DFT results

According to HSE06+SOC, p-type carriers in monoclinic Ag₂GeS₃ (Cc) has a thermoelectric power at 300 K and a carrier density of 1e+18 cm⁻³ of 605 μV K⁻¹, a thermoelectric power at 300 K and a carrier density of 1e+19 cm⁻³ of 409 μV K⁻¹, a thermoelectric power at 300 K and a carrier density of 1e+20 cm⁻³ of 231 μV K⁻¹ and a thermoelectric power at 300 K and a carrier density of 1e+21 cm⁻³ of 83 μV K⁻¹.
According to r²SCAN, monoclinic Ti₄Ge₃Si (P2₁/m) (remark: without LO-TO splitting) has a highest phonon wavenumber at q = 0 (without LO–TO splitting) of 390 cm-1.